Calculated properties

rhombohedral perovskite AlLaO3, at 8 GPa by DFT (PBEsol) → volumetric strain -3.699 %